First-principles data

formula & symmetry & case & method & result \\
\hline
Fe$_{19}$Si$_{12}$O$_{48}$ & #2 & - & DFT (r2SCAN) & B$_{0}$ 135 GPa \\
fergusonite holmium orthoniobate & - & - & r2SCAN+rVV10 & formation energy from the elements -3.55 eV per atom \\
La$_{2}$CaO$_{2}$ & #139 & - & DFT (r2SCAN) & largest atomic magnetic moment 0.16 μ_B; saturation magnetization 0.09 T; modulus of the electron spin polarization P(E$_{F}$) 1 % \\
GeNb$_{3}$Te$_{6}$ & #62 & - & r2SCAN+D4 & modulus of rigidity (G) 23 GPa; Young's modulus E 57 GPa \\
Sn6GeO8 & F-43m & - & hybrid DFT (HSE06) & electron complexity factor (HSE06) 3.9; HSE06 electron effective mass along the lightest direction 0.49 m_e; largest principal electron effective mass (HSE06) 0.49 m_e; HSE06 minimum direct CB1–CB2 splitting near the CBM 1.17 eV; assured electron complexity factor (HSE06) 3.9; assured electron DOS mass m$_{de}$ calculated with the HSE06 hybrid functional 1.21 m_e \\
Na3AsSe3 & P213 & neutral Se vacancy & DFT (r2SCAN) & change in total cell magnetization due to one vacancy 0.00 μ_B \\
MgIn$_{2}$Te$_{4}$ (magnesium indium telluride) & #82 & - & derived from HSE06, and from the study of doping limits (r2SCAN, against HSE06's band edges) & width of the Fermi-level window between the doping limits 0.88 eV \\
MnPt4 & I4/m & - & DFT (r2SCAN) & calculated E$_{gap}$ 0.00 eV \\
Bi$_{8}$Se$_{3}$ & #166 & - & rev-vdW-DF2 & magnetic moment per atom 0.00 μ_B/atom \\
AlPd$_{2}$La$_{2}$ & #15 & - & DFT (r2SCAN) & formation energy from the elements -0.82 eV per atom \\
Au$_{6}$Cu$_{5}$ & #139 & - & DFT (r2SCAN) & B$_{0}$ 156 GPa \\
GaInS$_{3}$ & #36 & - & DFT (r2SCAN) & B$_{0}$ 27 GPa \\